DFT results

compound, symmetry, functional, result
KGdHgS3, Cmcm, r²SCAN+rVV10 shifted to the HSE06 gap, long-wavelength refractive index 2.32; high-frequency dielectric constant 5.40; index of refraction at 589 nm 2.46; birefringence Δn at long wavelengths 0.184; birefringence (λ = 589 nm) 0.219; constringence 11
Y2Br5, "P21/m, no. 11", r²SCAN+rVV10 shifted to the HSE06 gap, long-wavelength refractive index 2.31; high-frequency dielectric constant 5.34; index of refraction at 589 nm 2.18; birefringence Δn at long wavelengths 0.339; birefringence (λ = 589 nm) 0.403; direct absorption onset at α = 1 μm⁻¹ 1.15 eV
Hg3ZnS4, P-43m, r²SCAN+rVV10 shifted to the HSE06 gap, long-wavelength refractive index 2.75; high-frequency dielectric constant 7.56; index of refraction at 589 nm 2.80; direct absorption onset at α = 1 μm⁻¹ 1.06 eV; calculated absorption onset energy minus bandgap 0.01 eV; direct absorption onset at α = 10 μm⁻¹ 2.33 eV
SrCuZnF6, "C2, no. 5", r²SCAN shifted to the HSE06 gap, long-wavelength refractive index 1.45; high-frequency dielectric constant 2.10; index of refraction at 589 nm 1.46; birefringence Δn at long wavelengths 0.032; birefringence (λ = 589 nm) 0.034; constringence 95
Ag6V2O5(AsO4)2, C2/c, r²SCAN shifted to the HSE06 gap, long-wavelength refractive index 2.17; high-frequency dielectric constant 4.72; index of refraction at 589 nm 2.29; birefringence Δn at long wavelengths 0.119; birefringence (λ = 589 nm) 0.133; direct absorption onset at α = 1 μm⁻¹ 2.77 eV
LuMg2Cr3S8, "R-3m, no. 166", r²SCAN shifted to the HSE06 gap, long-wavelength refractive index 2.50; high-frequency dielectric constant 6.23; index of refraction at 589 nm 2.68; birefringence Δn at long wavelengths 0.058; birefringence (λ = 589 nm) 0.078; constringence 8.7
Pb2InPuBr8, "P2/m, no. 10", r²SCAN+rVV10 shifted to the HSE06 gap, long-wavelength refractive index 2.03; high-frequency dielectric constant 4.10; index of refraction at 589 nm 2.11; birefringence Δn at long wavelengths 0.049; birefringence (λ = 589 nm) 0.056; direct absorption onset at α = 1 μm⁻¹ 2.41 eV
HgInSI, "P3m1, no. 156", r²SCAN+rVV10 shifted to the HSE06 gap, long-wavelength refractive index 2.61; high-frequency dielectric constant 6.83; index of refraction at 589 nm 2.86; birefringence Δn at long wavelengths 0.299; birefringence (λ = 589 nm) 0.448; direct absorption onset at α = 1 μm⁻¹ 1.60 eV
Li3NbS4, "I-43m, no. 217", r²SCAN shifted to the HSE06 gap, long-wavelength refractive index 2.74; high-frequency dielectric constant 7.48; index of refraction at 589 nm 3.19; direct absorption onset at α = 1 μm⁻¹ 2.36 eV; calculated absorption onset energy minus bandgap 0.09 eV; direct absorption onset at α = 10 μm⁻¹ 2.56 eV
BaCuSbSe3, "Pbam, no. 55", r²SCAN+rVV10 shifted to the HSE06 gap, long-wavelength refractive index 2.72; high-frequency dielectric constant 7.40; index of refraction at 589 nm 3.23; birefringence Δn at long wavelengths 0.009; birefringence (λ = 589 nm) 0.036; direct absorption onset at α = 1 μm⁻¹ 1.93 eV
MgH4C4O6, I222, r²SCAN shifted to the HSE06 gap, long-wavelength refractive index 1.61; high-frequency dielectric constant 2.60; index of refraction at 589 nm 1.63; birefringence Δn at long wavelengths 0.138; birefringence (λ = 589 nm) 0.144; constringence 62
BaTb2ZnO5, "Pnma, no. 62", r²SCAN shifted to the HSE06 gap, long-wavelength refractive index 1.99; high-frequency dielectric constant 3.97; index of refraction at 589 nm 2.03; birefringence Δn at long wavelengths 0.019; birefringence (λ = 589 nm) 0.020; constringence 42